Calculated properties

Within vdW-DF2, SiH3(NiPr2)/NiAl(110), clean surface (molecular adsorption, coverage 1.08 nm⁻²) (remark: partly dissociated, with a bond stretched by over 18%) is found to have a shortest bond from adsorbate H to surface Ni of 1.60 Å.